First-principles data

compound	space group	case	theory	remark	result
Bi2 Ni4 Sb2 Zr3	I-42m	-	GW (G₀W₀@r²SCAN)	-	computed minimum direct energy gap 1.26 eV; renormalisation factor Z at the valence-band maximum 0.75; quasiparticle residue at the bottom of the conduction band 0.72; computed energy gap including spin-orbit interaction 0.69 eV; computed direct band gap with SOC 1.23 eV
La6 Pt1 Sb2	P-62m	121Sb Mössbauer resonance	r²SCAN+rVV10	-	Sb quadrupole interaction eQV_zz -0.39 mm/s; V<sub>zz</sub>(Sb) 0.89 ×10²¹ V/m²; Sb-site field-gradient asymmetry parameter 0.15
Hf1 P2	Pnma	hole carriers	HSE06 with spin–orbit coupling	-	S at carrier concentration 1e+18 cm⁻³ and T = 900 K 1 μV/K
K4 La3 Te8 U1	R-3m	-	r²SCAN+rVV10 shifted to the HSE06 gap	-	computed absorption threshold measured from the band-gap energy 0.05 eV; direct absorption onset at α = 10 μm⁻¹ 3.43 eV; absorption coefficient at 589 nm from direct transitions 2.3 per μm; ideal solar cell efficiency η (thickness L = 0.5 μm, direct absorption) 27.0 %
Ag1 Sr5 Zn2	I4/mcm	-	DFT (r2SCAN)	-	(ρλ)_max (worst transport axis) 56.1 ×10⁻¹⁶ Ω m²
interface between In(101) and BeO(10−10)	-	-	r²SCAN+rVV10	-	separation between the metal and substrate slabs 3.00 angstrom
P4/nmm ZrSiS(001) on Fm-3m PbS(110)	-	-	r²SCAN+rVV10 with HSE06 band edges	this method failed a lab check: a barrier's change between two metals on one substrate	n-type Schottky barrier height 0.25 eV; p-type Schottky barrier height 0.05 eV
I41/amd ZrSiO4(110) on Cmcm TlI(010)	-	-	r²SCAN+rVV10 with HSE06 band edges	this method missed its lab check	E<sub>c</sub>(ZrSiO<sub>4</sub>) - E<sub>c</sub>(TlI) 0.86 eV